formula  symmetry  case  functional  remark  result
W3Mo5N8  Pmm2  Pmm2 order with 56% unlike pairs  LDA  -  formation energy -0.73 eV/atom
WMn2Sn  Fm-3m, no. 225  -  r2SCAN  doubtful  density of states within about 0.2 eV of the Fermi level 0.204 states/eV per atom